Computed values

r²SCAN+rVV10 gives CuS2 (C2/m) a volumetric mass density of 4.31 g/cc, a decomposition energy (negative if stable) of 23 meV/atom, an atomisation energy per atom of 3.62 eV atom⁻¹ and a N(EF) of 0.42 per eV per atom. Experiment gives CuS2 (pyrite type, Pa-3) a density of 4.24 g/cm³.

DFT-r2SCAN gives Hg2AsF6 (P21/c) a net magnetic moment μ of 0.00 μB/atom.